First-principles data

| Crystal | Case | Functional | Remark | Result |
|---|---|---|---|---|
| non-crystalline In–Ga–Zn oxide with [In]:[Ga]:[Zn] = 4:2:3 | O atom (bonded to 2 In and 1 Zn; to 3 In and 1 Zn without the defect; 2.54 Å from the defect) at an O vacancy holding one H (charge +1; as H on metal; the missing O was bonded to 1 In, 1 Ga and 2 Zn; nearest metals Ga at 1.7 Å, Zn at 2.1 Å, In at 2.5 Å, Zn at 2.8 Å and Zn at 3.5 Å) | LAK on r2SCAN geometries | such values missed their lab check; a learned potential made the glass | quadrupole coupling C_Q of ¹⁷O 4.48 MHz |
| amorphous InGaZnO4 (cooled at 270 K/ps) | O atom (bonded to 2 In and 2 Zn; to 2 In and 1 Zn without the defect; 2.42 Å from the defect) at interstitial H (charge -1; as a hydroxyl; nearest metals Zn at 2.4 Å, Zn at 2.4 Å, In at 2.5 Å, Ga at 2.6 Å and In at 2.6 Å) | DFT (r2SCAN) | such values missed their lab check; a learned potential made the glass; metals trap two of the electrons, and in HSE06 such forms are almost never as stable as charge +1 | quadrupole coupling C_Q of ¹⁷O 2.45 MHz; field-gradient asymmetry η 0.88 |
| non-crystalline In–Ga–Zn oxide with [In]:[Ga]:[Zn] = 1:3:2 | O atom (bonded to 2 Ga and 1 Zn; 2.98 Å from the defect) at an O vacancy (charge 0; the missing O was bonded to 3 Ga; nearest metals Ga at 1.4 Å, Ga at 1.7 Å, Ga at 1.9 Å, Zn at 3.5 Å and Zn at 3.5 Å) | LAK on r2SCAN geometries | such values missed their lab check; a learned potential made the glass | quadrupole coupling C_Q of ¹⁷O 5.10 MHz |
| non-crystalline In–Ga–Zn oxide with [In]:[Ga]:[Zn] = 2:3:1 | O atom (bonded to 1 In and 2 Ga; 2.45 Å from the defect) at an O vacancy holding one H (charge -1; as H on metal; the missing O was bonded to 1 In, 2 Ga and 1 Zn; nearest metals Zn at 1.5 Å, Ga at 1.8 Å, Ga at 2.1 Å, Zn at 2.6 Å and In at 3.6 Å) | HSE06 on r2SCAN geometries | such values missed their lab check; a learned potential made the glass; metals trap two of the electrons, and in HSE06 such forms are almost never as stable as charge +1 | quadrupole coupling C_Q of ¹⁷O 6.60 MHz |
| non-crystalline In–Ga–Zn oxide with [In]:[Ga]:[Zn] = 3:1:2 | O atom (bonded to 3 In and 1 Zn; 1.91 Å from the defect) at interstitial H (charge -1; as a hydroxyl; nearest metals In at 2.3 Å, In at 2.4 Å, In at 2.4 Å, In at 2.8 Å and In at 2.9 Å) | LAK on r2SCAN geometries | such values missed their lab check; a learned potential made the glass; it may ionize in a larger cell; metals trap two of the electrons, and in HSE06 such forms are almost never as stable as charge +1 | quadrupole coupling C_Q of ¹⁷O 2.78 MHz |
| In-Zn-O in the amorphous phase (In:Zn at. ratio 1:1) | O atom (bonded to 3 In and 1 Zn; 3.00 Å from the defect) at an O vacancy holding two H (charge 0; as two H on metals; the missing O was bonded to 3 In and 1 Zn; nearest metals Zn at 1.9 Å, In at 2.1 Å, In at 2.2 Å, In at 2.7 Å and Zn at 3.2 Å) | HSE06 on r2SCAN geometries | such values missed their lab check; a learned potential made the glass | quadrupole coupling C_Q of ¹⁷O -2.82 MHz |
| non-crystalline In–Ga–Zn oxide with [In]:[Ga]:[Zn] = 5:1:6 | O atom (bonded to 2 In and 2 Zn; 3.06 Å from the defect) at an O vacancy holding one H (charge +1; as H on metal; the missing O was bonded to 2 In and 2 Zn; nearest metals Zn at 2.0 Å, In at 2.3 Å, Zn at 2.4 Å, In at 2.5 Å and Zn at 2.9 Å) | HSE06 on r2SCAN geometries | such values missed their lab check; a learned potential made the glass | quadrupole coupling C_Q of ¹⁷O -3.45 MHz |
| In-Zn-O in the amorphous phase (In:Zn at. ratio 1:5) | O atom (bonded to 1 In and 3 Zn; 3.47 Å from the defect) at interstitial H (charge -1; as a hydroxyl; nearest metals Zn at 2.3 Å, Zn at 2.3 Å, Zn at 2.6 Å, Zn at 2.7 Å and Zn at 2.9 Å) | HSE06 on r2SCAN geometries | such values missed their lab check; a learned potential made the glass; it may ionize in a larger cell; metals trap two of the electrons, and in HSE06 such forms are almost never as stable as charge +1 | quadrupole coupling C_Q of ¹⁷O 3.18 MHz |
| non-crystalline In–Ga–Zn oxide with [In]:[Ga]:[Zn] = 3:1:1 | O atom (bonded to 2 In and 1 Ga; 3.37 Å from the defect) at an O vacancy (charge +2; the missing O was bonded to 4 In; nearest metals In at 2.4 Å, Ga at 2.4 Å, In at 2.6 Å, In at 2.7 Å and In at 2.7 Å) | HSE06 on r2SCAN geometries | such values missed their lab check; a learned potential made the glass; the structure isn't a minimum in HSE06 | quadrupole coupling C_Q of ¹⁷O 3.42 MHz |
| In-Zn-O in the amorphous phase (In:Zn at. ratio 1:3) | O atom (bonded to 2 In and 2 Zn; 3.65 Å from the defect) at an O vacancy holding one H (charge -1; as H on metal; the missing O was bonded to 4 Zn; nearest metals Zn at 1.3 Å, Zn at 1.7 Å, Zn at 1.7 Å, Zn at 2.8 Å and In at 3.3 Å) | DFT (r2SCAN) | such values missed their lab check; a learned potential made the glass; it may ionize in a larger cell; metals trap two of the electrons, and in HSE06 such forms are almost never as stable as charge +1; includes a lasting rearrangement of the glass | quadrupole coupling C_Q of ¹⁷O -1.68 MHz; field-gradient asymmetry η 0.42 |
| non-crystalline In–Ga–Zn oxide with [In]:[Ga]:[Zn] = 2:2:1 | O atom (bonded to 1 In and 2 Ga at 1.83 to 2.33 Å), defect-free, quenched sample 2 | HSE06 on r2SCAN geometries | such values missed their lab check; a learned potential made the glass | quadrupole coupling C_Q of ¹⁷O -4.90 MHz |
| non-crystalline In–Ga–Zn oxide with [In]:[Ga]:[Zn] = 2:1:1 | O atom (bonded to 1 In, 1 Ga and 1 Zn; 2.22 Å from the defect) at an O vacancy (charge +2; the missing O was bonded to 3 In and 1 Zn; nearest metals Zn at 2.1 Å, In at 2.2 Å, In at 2.8 Å, In at 2.9 Å and Ga at 3.1 Å) | HSE06 on r2SCAN geometries | such values missed their lab check; a learned potential made the glass; includes a lasting rearrangement of the glass | quadrupole coupling C_Q of ¹⁷O 4.17 MHz |
| amorphous In2O3 (a-In2O3) | O atom (bonded to 3 In at 2.11 to 2.18 Å), defect-free, quenched sample 1 | r2SCAN with semicore states | such values missed their lab check; a learned potential made the glass | quadrupole coupling C_Q of ¹⁷O 4.49 MHz |